At the HISS level, a Si vacancy with N in place of C beside it near the interface of SiO2 on the polar faces of 4H-SiC (3.2 Å into the 4H-SiC from interface 1, the Si face, (0001), of 4H-SiC against SiO2) (remark: one site in one model; the same calculation in HSE06 missed its lab check) shows a transition level above valence band of 4H-SiC (-1/-2) of 2.58 eV and a transition level above valence band of 4H-SiC (-2/-3) of 3.21 eV.